DFT results

| formula | symmetry | method | result |
|---|---|---|---|
| Mo$_{6}$GeSi | Pm-3, no. 200 | r2SCAN | plasma frequency 5.64 eV; rms Fermi velocity 6.30 ×10⁵ m/s; resistivity times mean free path 9.93 ×10⁻¹⁶ Ω m² |
| LaMg$_{2}$Pd$_{2}$ | I4/mmm, no. 139 | r2SCAN | plasma frequency 4.75 eV; rms Fermi velocity 6.44 ×10⁵ m/s; resistivity times mean free path 14.9 ×10⁻¹⁶ Ω m²; lowest plasma frequency 4.65 eV; highest plasma frequency 4.94 eV; resistivity times mean free path along best axis 14.4 ×10⁻¹⁶ Ω m² |